Q: What does DFT-HSE06 give for an O vacancy near the interface of SiO2 on Si0.5Ge0.5(001) strained to Si (0.4 Å into the amorphous SiO2 from interface 1, at a site bonded to 2 Si) (remark: one site in one model; one charge is only metastable; this method missed its lab check; includes rebonding)?
A: The defect transition level above the valence band of Si₀.₅Ge₀.₅ for charge +1 → 0, without lattice relaxation after the transition is 0.70 eV, the relaxation energy after the vertical transition from charge +1 to 0 is 3.71 eV and the ΔQ (+1/0) is 18.5 amu^½ Å.

Q: What does DFT-HSE06 give for interstitially incorporated H close to where the HfO₂/SiO₂ stack meets a strained Si₀.₅Ge₀.₅(001) layer pseudomorphic to Si (0.6 Å into the amorphous SiO2 from interface 1, the upper (001) face of Si0.5Ge0.5 against SiO2, bonded to 1 Ge + 1 Si at charge +1, bonded to 1 Si at charge -1) (remark: one site in one model; its rebonding leaves an atom further out short of a bond; this method missed its lab check)?
A: The defect transition level above the valence band of Si₀.₅Ge₀.₅ for charge 0 → -1, without lattice relaxation after the transition is 0.73 eV, the relaxation energy after the vertical transition from charge 0 to -1 is 0.36 eV and the ΔQ (0/-1) is 4.4 amu^½ Å.